First-principles data

HSE gives Mg substituting for Ag (Mg$_\text{Ag}$) (next to 10 Ag and 2 Al) in Ag-Al compound Ag$_{2}$Al (No. 10) (1-in-16 replacement) a ΔE$_{sub}$ of -0.34 eV.

HSE gives Sr substituting for In (Sr$_\text{In}$) in silver indium selenide (AgInSe$_{2}$) (No. 166) (1-in-7 replacement) (remark: doubtful: it includes the strain energy of another functional's geometry) a ΔE$_{sub}$ of -2.38 eV.

optB88-vdW gives Sb substituting for Ge (Sb$_\text{Ge}$) (site 5 of 6) in Ge$_{6}$C (No. 12) (1-in-24 replacement) (remark: doubtful: it includes the strain energy of another functional's geometry) a ΔE$_{sub}$ of 0.81 eV.

r2SCAN+SOC gives Al substituting for Ga (Al$_\text{Ga}$) in Sc-Zn-Ga compound ScZn$_{2}$Ga$_{2}$ (No. 139) (1-in-10 replacement) (remark: doubtful: it includes the strain energy of another functional's geometry) a ΔE$_{sub}$ of 0.32 eV.